DFT results

ωB97X-D3(BJ) predicts that gaseous LaCl3(thf)⁺ (doublet, cation of: trichloro(tetrahydrofuran)lanthanum) has a shortest La-Cl distance (center to ligand) of 2.540 Å, a longest La-Cl distance (center to ligand) of 2.727 Å, a La-O distance of 2.414 Å, a smallest Cl-La-Cl angle of 57 degrees, a largest Cl-La-Cl angle of 125 degrees and a smallest Cl-La-O angle of 93 degrees.